First-principles data

Formula  Space group  Case  Method  Result  expt.
NbWS4  P-6m2  Cl substituting for S (next to 3 Nb), 1 in 16  PBE+D3(BJ)  a-axis length 3.220 Å; lattice parameter c 12.05 Å; avg. dopant–NN distance (3 neighbors) 2.531 Å; atomic volume change ΔΩ/Ω_0 0.298 %  -
B1 ZnO  -  -  GGA-PBEsol  ΔE_f -1.38 eV/atom  ZnO (wurtzite, P63mc): formation enthalpy = -83.2 kcal/mol
B20 RuGe  P213  (001) surface, 4.8 Å film  GGA-PBE  surface energy per unit area 1.26 J m-2  -
O2 Zr1  Pca2_1, no. 29  (100) slab, 10.5 Å film  r²SCAN  conduction band minimum below the vacuum level 3.62 eV  O2 Zr1 (phase not stated): electron affinity = 2.4 eV